- Hg2SCN (C2/m): r2SCAN+D4 formation energy from the elements 0.21 eV atom⁻¹
- RbNbWO6 (Imma): HSE06 calculated energy gap 4.10 eV